Within r²SCAN+rVV10, K2Zn2MnTe4 (No. 12) is found to have a Zn quadrupolar coupling constant CQ (absolute value) of 8.01 MHz, a highest zero-field quadrupole resonance frequency of the Zn nuclei of 2.36 MHz, a main component Vzz of the EFG tensor at Mn of 6.95 ×10²¹ V/m², an EFG asymmetry parameter η at the Mn site of 0.05, a Mn quadrupolar coupling constant CQ (absolute value) of 55.4 MHz and a highest zero-field quadrupole resonance frequency of the Mn nuclei of 16.6 MHz.
Ba2Nd2Cu2Ti2O11 (P4/mmm) was studied in r²SCAN+U, where its Cu quadrupolar coupling constant CQ (absolute value) equals 58.2 MHz, its highest zero-field quadrupole resonance frequency of the Cu nuclei equals 29.1 MHz, its main component Vzz of the EFG tensor at Ti equals -4.19 ×10²¹ V/m², its EFG asymmetry parameter η at the Ti site equals 0.00, its Ti quadrupolar coupling constant CQ (absolute value) equals 25.0 MHz and its highest zero-field quadrupole resonance frequency of the Ti nuclei equals 5.37 MHz.
Within r2SCAN, Ti2NbP (No. 63) is found to have a Nb quadrupolar coupling constant CQ (absolute value) of 42.5 MHz, a highest zero-field quadrupole resonance frequency of the Nb nuclei of 7.07 MHz, a main component Vzz of the EFG tensor at P of 1.66 ×10²¹ V/m² and an EFG asymmetry parameter η at the P site of 0.30.
CaMnFeF6 (No. 102) was studied in r²SCAN+U, where its Mn quadrupolar coupling constant CQ (absolute value) equals 24.1 MHz, its highest zero-field quadrupole resonance frequency of the Mn nuclei equals 7.00 MHz, its main component Vzz of the EFG tensor at Fe equals 18.3 ×10²¹ V/m² and its EFG asymmetry parameter η at the Fe site equals 0.24.
Within r2SCAN, NbCoRhPt (No. 47) is found to have a Co quadrupolar coupling constant CQ (absolute value) of 9.94 MHz, a highest zero-field quadrupole resonance frequency of the Co nuclei of 2.08 MHz, a main component Vzz of the EFG tensor at Rh of 2.40 ×10²¹ V/m² and an EFG asymmetry parameter η at the Rh site of 0.84.
PdZn2 (No. 15) was studied in r2SCAN, where its Zn quadrupolar coupling constant CQ (absolute value) equals 10.8 MHz and its highest zero-field quadrupole resonance frequency of the Zn nuclei equals 2.87 MHz.
Within r²SCAN+rVV10, C12H7Cl4NO2S (No. 2) is found to have a S quadrupolar coupling constant CQ (absolute value) of 8.03 MHz and a highest zero-field quadrupole resonance frequency of the S nuclei of 4.03 MHz.
Within r2SCAN, Rb2KTl3F6 (No. 12) is found to have a K quadrupolar coupling constant CQ (absolute value) of 2.28 MHz and a highest zero-field quadrupole resonance frequency of the K nuclei of 1.16 MHz.
Within r2SCAN, MnIrPtGa (No. 119) is found to have a Ga quadrupolar coupling constant CQ (absolute value) of 2.02 MHz and a highest zero-field quadrupole resonance frequency of the Ga nuclei of 1.01 MHz.
ZnV2O6 (No. 162) was studied in r2SCAN, where its V quadrupolar coupling constant CQ (absolute value) equals 0.495 MHz, its highest zero-field quadrupole resonance frequency of the V nuclei equals 0.106 MHz, its main component Vzz of the EFG tensor at O equals 3.07 ×10²¹ V/m², its EFG asymmetry parameter η at the O site equals 0.27, its O quadrupolar coupling constant CQ (absolute value) equals 1.90 MHz and its highest zero-field quadrupole resonance frequency of the O nuclei equals 0.563 MHz.
Within r²SCAN+rVV10, RbPdHBr6 (No. 2) is found to have a H quadrupolar coupling constant CQ (absolute value) of 0.032 MHz and a highest zero-field quadrupole resonance frequency of the H nuclei of 0.026 MHz.
Within r2SCAN, CrNb2Te4 (No. 12) is found to have a Nb quadrupolar coupling constant CQ (absolute value) of 24.9 MHz and a highest zero-field quadrupole resonance frequency of the Nb nuclei of 4.14 MHz.